Computed values

clean Mo(110) + 7.2 Cl/nm², recoil ejection of MoCl2 from the surface, recoil of 9.827 eV along the outward normal given to the entire MoCl<sub>2</sub> group with the ligands it shares with neighbours, 10 Mo–Mo and 4 Cl–Mo surface bonds, Mo 1.90 Å beneath the top atom, cell area 0.84 nm², 0 K, one trajectory by r2SCAN molecular dynamics → Δz(MoCl<sub>2</sub>, t = 190.78 fs) 3.50 Å, Δz(MoCl<sub>2</sub>, t = 257.76 fs) 4.03 Å